Q: What does r²SCAN give for a neutral vacant Zn site in Cu₂ZnSiTe₃S [No. 8] (Zn-rich growth conditions)?
A: The ΔEf is 1.0 eV.

Task: estimate the r²SCAN result for a neutral vacant Sr site in Sr₃Ag₄Ge₄ [No. 71] (Sr-rich growth conditions).
Answer: ΔEf 3.6 eV

Task: estimate the r²SCAN result for a neutral vacant Li site in LiGdO₂ [No. 62] (Li-rich growth conditions).
Answer: ΔEf 4.4 eV

Task: estimate the r2SCAN+U result for a neutral vacant O site in CaMnSnO₄ [No. 74] (O-rich growth conditions).
Answer: ΔEf 4.4 eV

Q: What does r2SCAN+rVV10 give for a neutral vacant Sb site in SbAsSe₃ [No. 62] (Sb-rich growth conditions)?
A: The ΔEf is 1.8 eV.

Q: What does r²SCAN give for a neutral Se vacancy in Nb2Te2Se [C2/m] (Se-rich)?
A: The ΔEf is 3.3 eV.

Task: estimate the r2SCAN+rVV10 result for a neutral vacant Se site in InSe₂ [No. 12] (Se-rich growth conditions).
Answer: ΔEf 0.5 eV

Task: estimate the r²SCAN result for a neutral vacant Al site in CaPt₂AlSi [No. 129] (Al-rich growth conditions).
Answer: ΔEf 2.3 eV

Q: What does r²SCAN give for a neutral In vacancy in TbIrIn [P-62m] (In-rich)?
A: The ΔEf is 2.4 eV.

Q: What does r²SCAN give for a neutral vacant O site in La₂Bi₂Ti₃O₁₂ [No. 7] (O-rich growth conditions)?
A: The ΔEf is 3.9 eV.

Task: estimate the GGA-PBEsol result for a neutral Cu vacancy in ZrCu4Ag [F-43m] (Cu-rich).
Answer: ΔEf 1.3 eV

Q: What does r²SCAN give for a neutral Sr vacancy in Sr3Ag4Zn4 [Immm] (Sr-rich)?
A: The ΔEf is 2.4 eV.

Task: estimate the r2SCAN+rVV10 result for a neutral vacant Se site in In₂ZrSe₃ [No. 11] (Se-rich growth conditions).
Answer: ΔEf 2.6 eV

Q: What does r2SCAN+U give for a neutral vacant O site in Li₄Mn₃Ti₅O₁₆ [No. 6] (O-rich growth conditions)?
A: The ΔEf is 3.5 eV.

Q: What does r²SCAN give for a neutral vacant O site in CaMoO₄ [No. 125] (O-rich growth conditions)?
A: The ΔEf is 4.8 eV.

Q: What does r²SCAN give for a neutral Ba vacancy in Ba2Ag3In [Cm] (Ba-rich)?
A: The ΔEf is 2.1 eV.

Task: estimate the r²SCAN result for a neutral O vacancy in Na4Sc3InSi8O24 [P2] (O-rich).
Answer: ΔEf 5.2 eV

Task: estimate the r²SCAN result for a neutral vacant Ge site in GeSi₂O₆ [No. 5] (Ge-rich growth conditions).
Answer: ΔEf 9.1 eV

Task: estimate the r²SCAN result for a neutral vacant Pd site in LaPdSb [No. 194] (Pd-rich growth conditions).
Answer: ΔEf 1.0 eV

Task: estimate the r²SCAN result for a neutral vacant Pd site in LiGd₄Pd₂Sb [No. 140] (Pd-rich growth conditions).
Answer: ΔEf 1.9 eV

Q: What does r2SCAN+rVV10 give for a neutral vacant Ca site in KCaBr₃ [No. 62] (Ca-rich growth conditions)?
A: The ΔEf is 8.5 eV.

Task: estimate the r²SCAN result for a neutral vacant N site in Hf₂ZrN₄ [No. 122] (N-rich growth conditions).
Answer: ΔEf 3.0 eV

Q: What does r²SCAN give for a neutral Sr vacancy in Sr3Ag4Sn4 [Immm] (Sr-rich)?
A: The ΔEf is 3.4 eV.

Q: What does r²SCAN give for a neutral Pt vacancy in ScPt8 [I4/mmm] (Pt-rich)?
A: The ΔEf is 1.0 eV.

Q: What does r²SCAN give for a neutral vacant N site in Ta₃Ga₂N [No. 213] (N-rich growth conditions)?
A: The ΔEf is 2.6 eV.

Q: What does r²SCAN give for a neutral Hf vacancy in Hf2Rh [I4/mmm] (Hf-rich)?
A: The ΔEf is 3.5 eV.

Q: What does r²SCAN give for a neutral vacant N site in AcHf₂N₃ [No. 164] (N-rich growth conditions)?
A: The ΔEf is 3.9 eV.

Q: What does r2SCAN+rVV10 give for a neutral Ag vacancy in Ag2CuSbSe4 [I-42m] (Ag-rich)?
A: The ΔEf is 0.3 eV.

Q: What does r2SCAN+rVV10 give for a neutral Al vacancy in InAl4Sb5 [Imm2] (Al-rich)?
A: The ΔEf is 2.9 eV.

Q: What does r²SCAN give for a neutral vacant Ni site in ZrNiIr [No. 74] (Ni-rich growth conditions)?
A: The ΔEf is 2.0 eV.

Q: What does r²SCAN give for a neutral vacant Se site in BiScSe₃ [No. 11] (Se-rich growth conditions)?
A: The ΔEf is 1.5 eV.

Task: estimate the r²SCAN result for a neutral vacant Te site in Cu₂CdGeTe₂Se₂ [No. 5] (Te-rich growth conditions).
Answer: ΔEf 1.7 eV